Calculated properties

According to DFT (PBEsol), Mn_Ru substitution at the Σ3 (111)[1-10] STGB in CsCl-type RuAl (solute coverage of 1.62 nm⁻²) (remark: not checked against measurements) has a ΔE_seg, most stable site, referenced to the like site in bulk RuAl (negative for binding) of -0.32 eV.